Simulation summary

| Formula | System | Theory | Remark | Result |
|---|---|---|---|---|
| In-Ga-Zn oxide (amorphous, 1:4:1 metal atomic ratio) | Ga atom (bonded to 4 O at 1.82 to 1.87 Å) (the lower in coupling of 2 such), defect-free, quenched sample 8 | LAK on r2SCAN geometries | such values missed their lab check; a learned potential made the glass | C_Q(⁷¹Ga) -4.8 MHz |
| amorphous In-Ga mixed oxide with a molar In-to-Ga ratio of 2:1 | Ga atom (bonded to 5 O at 1.85 to 2.00 Å), defect-free, quenched sample 3 | r2SCAN with semicore states | such values missed their lab check; a learned potential made the glass | C_Q(⁷¹Ga) -18.5 MHz |
| amorphous In-Ga mixed oxide with a molar In-to-Ga ratio of 1:2 | Ga atom (bonded to 4 O; 2.37 Å from the defect) at interstitial H (charge -1; as a hydroxyl; nearest metals Ga at 2.4 Å, Ga at 2.5 Å, Ga at 2.5 Å, In at 2.9 Å and Ga at 3.2 Å) | HSE06 on r2SCAN geometries | such values missed their lab check; a learned potential made the glass; metals trap two of the electrons, and in HSE06 such forms are almost never as stable as charge +1 | C_Q(⁷¹Ga) 22.2 MHz |
| amorphous Ga-Zn mixed oxide with a molar Ga-to-Zn ratio of 5:1 | Ga atom (bonded to 4 O; 3.68 Å from the defect) at an O vacancy (charge 0; the missing O was bonded to 3 Ga; nearest metals Ga at 1.5 Å, Ga at 1.7 Å, Ga at 2.4 Å, Ga at 3.1 Å and Ga at 3.4 Å) | LAK on r2SCAN geometries | such values missed their lab check; a learned potential made the glass | C_Q(⁷¹Ga) -20.1 MHz |
| amorphous In-Ga mixed oxide with a molar In-to-Ga ratio of 1:5 | Ga atom (bonded to 4 O; to 5 O without the defect; 2.27 Å from the defect) at an O vacancy (charge +2; the missing O was bonded to 4 Ga; nearest metals Ga at 2.1 Å, Ga at 2.3 Å, Ga at 2.4 Å, Ga at 2.7 Å and Ga at 3.1 Å) | HSE06 on r2SCAN geometries | such values missed their lab check; a learned potential made the glass; includes a lasting rearrangement of the glass | C_Q(⁷¹Ga) -17.3 MHz |
| Ga2O3 in the amorphous state | Ga atom (bonded to 5 O; to 6 O without the defect; 2.10 Å from the defect) at an O vacancy (charge +2; the missing O was bonded to 4 Ga; nearest metals Ga at 2.1 Å, Ga at 2.2 Å, Ga at 2.3 Å, Ga at 2.5 Å and Ga at 3.4 Å) | LAK on r2SCAN geometries | such values missed their lab check; a learned potential made the glass | C_Q(⁷¹Ga) 18.0 MHz |
| amorphous In-Ga-Zn oxide (In:Ga:Zn = 3:2:1) | Ga atom (bonded to 4 O; 3.07 Å from the defect) at an O vacancy (charge +2; the missing O was bonded to 2 In, 1 Ga and 1 Zn; nearest metals In at 2.5 Å, Zn at 2.5 Å, In at 2.6 Å, Ga at 3.1 Å and Ga at 3.1 Å) | HSE06 on r2SCAN geometries | such values missed their lab check; a learned potential made the glass | C_Q(⁷¹Ga) 22.9 MHz |
| amorphous Ga-Zn mixed oxide with a molar Ga-to-Zn ratio of 1:1 | Ga atom (bonded to 4 O at 1.77 to 1.91 Å), defect-free, quenched sample 8 | r2SCAN with semicore states | such values missed their lab check; a learned potential made the glass | C_Q(⁷¹Ga) -19.2 MHz |
| In-Ga-Zn oxide (amorphous, 1:3:6 metal atomic ratio) | Ga atom (with a share of the trapped electrons; neighbours O at 1.89, 1.93 and 1.95 Å; nearest metal Zn at 2.55 Å; 2.29 Å from the defect) at interstitial H (charge -1; as a hydroxyl; nearest metals Ga at 2.3 Å, Zn at 2.3 Å, Zn at 2.6 Å, Zn at 2.7 Å and Zn at 2.8 Å) | LAK on r2SCAN geometries | such values missed their lab check; a learned potential made the glass; metals trap two of the electrons, and in HSE06 such forms are almost never as stable as charge +1; the sign means little, as η is near 1 | C_Q(⁷¹Ga) -21.4 MHz; electric field gradient asymmetry parameter 0.87 |
| amorphous Ga-Zn mixed oxide with a molar Ga-to-Zn ratio of 2:1 | Ga atom (bonded to 4 O; 3.27 Å from the defect) at an O vacancy (charge +2; the missing O was bonded to 3 Ga; nearest metals Ga at 2.5 Å, Ga at 3.3 Å, Zn at 3.3 Å, Zn at 3.4 Å and Ga at 3.5 Å) | HSE06 on r2SCAN geometries | such values missed their lab check; a learned potential made the glass; includes a lasting rearrangement of the glass | C_Q(⁷¹Ga) -20.7 MHz |
| amorphous In-Ga mixed oxide with a molar In-to-Ga ratio of 1:1 | Ga atom (bonded to 5 O; 3.99 Å from the defect) at an O vacancy (charge 0; the missing O was bonded to 3 In and 1 Ga; nearest metals In at 1.7 Å, In at 2.0 Å, In at 2.4 Å, Ga at 2.4 Å and Ga at 3.4 Å) | HSE06 on r2SCAN geometries | such values missed their lab check; a learned potential made the glass | C_Q(⁷¹Ga) -16.4 MHz |
| In-Ga-Zn oxide (amorphous, 2:3:1 metal atomic ratio) | Ga atom (bonded to 4 O; 2.53 Å from the defect) at interstitial H (charge +1; as a hydroxyl; nearest metals Ga at 2.5 Å, In at 2.6 Å, In at 2.6 Å, In at 2.8 Å and Zn at 3.2 Å) | HSE06 on r2SCAN geometries | such values missed their lab check; a learned potential made the glass; includes a lasting rearrangement of the glass | C_Q(⁷¹Ga) 9.3 MHz |